* bridgmanite (MgSiO3), F_{O} center, 4c position, (x, y, z) = (0.47, 0.25, 0.6), growth chemical potentials minimizing the defect's E_form: r²SCAN with HSE06 band edges (remark: further charges may be stable) energy of formation for net charge +1 with the electron chemical potential at the VBM -3.06 eV, energy of formation for net charge 0 with the electron chemical potential at the VBM 4.06 eV, energy of formation for net charge -1 with the electron chemical potential at the VBM 11.07 eV